DFT results

With vdW-DF-C09, we obtain for PdCoPtMn (space group P4mm, tetragonal) (lattice parameters set to MnFeCoPd values) a magnetic moment of 1.48 μ_B/atom.